* initially pristine α-quartz SiO2(0001) siloxane surface in which 3.5 oxygen atoms per nm² have each been exchanged for 2 Cl, reaction O(surface) + 2 HCl(g) → 2 Cl(surface) + H2O(g), 1.44 nm² surface cell: RPA@PBEsol//r2SCAN+rVV10 (remark: not checked against measurements; a rebuilt layer, which a real surface needn't reach) mean reaction energy (from zero up to this coverage) -0.32 eV
* wurtzite AlN in No. 186, (Y(Al) + Zn(Al)) complex, charge +1, spin 1, about C1 symmetry, nucleus: Al with 4 N at 1.87 to 1.91 Å, 4.34 Å from the atom with the most spin: PBEsol on HSE06 geometries (remark: the isotropic part lacks core polarization) isotropic ²⁷Al hyperfine coupling a -7.31 MHz, axial ²⁷Al hyperfine coupling b (A∥ = a + 2b) 0.42 MHz
* clean GaN(10-10) surface, ordered monolayer of the thiol C7H8S (R-SH → RS* + H*, R = benzyl, H* on a surface anion), 3.04 molecules per square nanometre, with 1 in the computational cell: rev-vdW-DF2 (remark: this kind of calculation missed its lab check) monolayer thickness (from the uncoated surface's top atom to the molecules', not counting H) 5.7 Å
* aqueous OH⁻ cleavage transition state of the Ti-O bond in the Ti(OH)3-OTi(OH)3 cluster model of TiO2, no further explicit waters, etchant at 1 mol/L, hydrolysis; at this point: Ti-O breaks: B3LYP-D4/C-PCM Ti-O distance (bond to the leaving group) 2.862 Å, magnitude of the imaginary frequency 102 cm-1
* charge-compensated Y-doped tetragonal Hf0.5Zr0.5O2 (P42/nmc) with Y on 12.5% of cation sites and vacancies on 3.12% of O sites, in-plane cell vectors of the polar phase's (001) plane scaled by 0% biaxial strain, own orientation of lowest energy, one special quasi-random Hf14Zr14Y4O62 cell: HSE06 on r2SCAN+rVV10 geometries (remark: not checked against measurements; the tetragonal cell is distorted, and is tetragonal only on average) highest filled level relative to the polar Pca21 film's (aligned at the anions) -0.07 eV, lowest empty level relative to the polar Pca21 film's (aligned at the anions) 0.15 eV
* cleavage of the Hf-O bond in HfF3-OSi(OH)3 (a model cluster for Hf silicate) by aqueous H3PO4, with 3 extra explicit water molecules and 1 M etchant, route where the new group first attaches to the metal: r2SCAN-D4/SMD//B3LYP-D4 (remark: this method missed its lab check; the change with temperature is unreliable; the metal has fewer neighbors than in many solids, so may react far more easily than its film; the metal may hold too few waters; ωB97M-V's barriers on metals are below measured ones; forms with a further bridge, which can be much lower, were left out) log10 of the Eyring rate per bond in s⁻¹ (80 °C, 1 mol/L of etchant) 6.8, log10 of the Eyring rate per bond in s⁻¹ (160 °C, 1 mol/L of etchant) 7.8
* aqueous conversion of [SnI(H2O)5]⁺ (pentagonal pyramidal, singlet) to [SnI(H2O)3]⁺ (seesaw, singlet), balanced with H2O(l): PBE0-D3(BJ)/SMD//B3LYP-D4 with no outer waters (remark: not checked against measurements; a structure keeps a stray imaginary mode) standard Gibbs energy change at 25 °C -18.6 kJ/mol
* amorphous Ta2O5 with 4.7 OH groups per square nanometer, reaction O-H* + O-TaCl4* → (O)2TaCl3* + HCl (later ligand exchange; following O-H* + TaCl5 → O-TaCl4* + HCl; the grafted Ta is bonded to one O of the surface; one surface proton has also moved), 1.27 nm² surface cell: rev-vdW-DF2//r2SCAN+rVV10 (remark: r2SCAN+rVV10 missed its lab check on barriers; may be largely strain; one patch of a glass that a learned potential made) activation barrier 0.66 eV, reverse barrier (from the adsorbed products) 0.21 eV